{"formula": "LaCu2Si2", "sg": "No. 139", "case": "point defect Ga_Si, 1 out of 10", "xc": "PET-OMat-S (machine-learned potential)", "substitution energy E_sub [eV]": 0.35}
{"formula": "tantalum(V) oxide (Ta2O5)", "sg": "No. 65", "case": "point defect As_O (site 3 of 3), 1 out of 20", "xc": "r2SCAN meta-GGA", "substitution energy E_sub [eV]": 6.96}
{"formula": "Ge3Si", "sg": "No. 10", "case": "point defect In_Ge (next to 3 Ge and 1 Si), 1 out of 24", "xc": "DFT-LDA", "remark": "doubtful: it includes the strain energy of another functional's geometry", "substitution energy E_sub [eV]": 0.72}
{"formula": "Ga4AlN5", "sg": "I-4", "case": "C substituting for N (next to 4 Ga), 1 in 15", "xc": "GGA-PBEsol", "substitution energy E_sub [eV]": 3.85}
{"formula": "TaMo3S8", "sg": "No. 187", "case": "point defect As_S (site 4 of 4), 1 out of 24", "xc": "PBE+D3(BJ)", "substitution energy E_sub [eV]": 1.94}
{"formula": "GeSi4C5", "sg": "No. 82", "case": "point defect In_Ge, 1 out of 4", "xc": "GGA-PBEsol", "substitution energy E_sub [eV]": 2.68}
{"formula": "kesterite copper zinc tin sulfide", "case": "point defect Ge_Sn, 1 out of 4", "xc": "SevenNet-l3i5 (machine-learned potential)", "substitution energy E_sub [eV]": 0.13}
{"formula": "Li2TaNbO6", "sg": "No. 146", "case": "point defect Pb_Li (site 1 of 2), 1 out of 8", "xc": "GGA-PBE", "remark": "doubtful: it includes the strain energy of another functional's geometry", "substitution energy E_sub [eV]": 4.12}
{"formula": "chalcopyrite silver indium diselenide", "case": "point defect Mg_Ag, 1 out of 8", "xc": "SevenNet-l3i5 (machine-learned potential)", "substitution energy E_sub [eV]": -1.81}
{"formula": "SnSi2C3", "sg": "No. 156", "case": "point defect Al_Sn, 1 out of 4", "xc": "RPBE", "remark": "doubtful: it includes the strain energy of another functional's geometry", "substitution energy E_sub [eV]": -1.88}
{"formula": "Si7Ge", "sg": "No. 8", "case": "point defect As_Ge, 1 out of 4", "xc": "SevenNet-0 (machine-learned potential)", "substitution energy E_sub [eV]": -0.21}
{"formula": "SiGe", "sg": "No. 156", "case": "point defect In_Si, 1 out of 18", "xc": "GGA-PBEsol", "remark": "doubtful", "substitution energy E_sub [eV]": 0.78}
{"formula": "IrPt", "sg": "No. 59", "case": "point defect Au_Pt, 1 out of 16", "xc": "GGA-PBEsol", "substitution energy E_sub [eV]": 0.73}
{"formula": "hafnium zirconate (HfZrO4)", "sg": "No. 50", "case": "point defect In_Hf, 1 out of 4", "xc": "MACE-MPA-0+D3(BJ) (machine-learned potential)", "substitution energy E_sub [eV]": 7.69}
{"formula": "Sc2InN3", "sg": "No. 164", "case": "point defect Mg_In, 1 out of 8", "xc": "GGA-PBEsol", "substitution energy E_sub [eV]": -1.34}
{"formula": "TaVO5", "sg": "No. 62", "case": "point defect Sn_Ta, 1 out of 4", "xc": "WC", "remark": "doubtful: it includes the strain energy of another functional's geometry", "substitution energy E_sub [eV]": 7.51}
{"formula": "Ba2SnTiO6", "sg": "No. 225", "case": "point defect Hf_Sn, 1 out of 4", "xc": "r2SCAN meta-GGA", "remark": "doubtful", "substitution energy E_sub [eV]": -6.20}
{"formula": "Ag3ClBr2", "sg": "No. 164", "case": "point defect Mg_Ag (next to 3 Br and 3 Cl), 1 out of 12", "xc": "PET-OMat-S+D3(BJ) (machine-learned potential)", "substitution energy E_sub [eV]": -2.09}
{"formula": "rock-salt vanadium monocarbide", "case": "point defect N_C, 1 out of 16", "xc": "r2SCAN meta-GGA", "substitution energy E_sub [eV]": -1.32}
{"formula": "SnGe4SeTe4", "sg": "Cm", "case": "P substituting for Te (site 1 of 4), 1 in 12", "xc": "GGA-PBEsol", "substitution energy E_sub [eV]": 0.61}
{"formula": "In3GaAl2Sb6", "sg": "P-4m2", "case": "Ge substituting for In (site 1 of 2), 1 in 6", "xc": "r2SCAN meta-GGA", "remark": "doubtful", "substitution energy E_sub [eV]": 1.24}
{"formula": "HgSe", "sg": "R3m", "case": "P substituting for Se, under -1.2% of biaxial strain in the (111) plane, 1 in 16", "xc": "AM05", "substitution energy E_sub [eV]": 0.87}
{"formula": "InGa3Se2S2", "sg": "P3m1", "case": "P substituting for Se (site 1 of 2), 1 in 8", "xc": "GGA-PBE", "remark": "doubtful: it includes the strain energy of another functional's geometry", "substitution energy E_sub [eV]": 1.57}
{"formula": "Ge3Si3N8", "sg": "R3", "case": "O substituting for N (next to 3 Si), 1 in 16", "xc": "GGA-PBEsol", "substitution energy E_sub [eV]": 0.49}